V6RhCo (Pm-3), Ni substituting for Co, 1 in 4 by HLE17 => electronic DOS in a window of about ±0.4 eV centered on the Fermi energy 1.282 states/eV per atom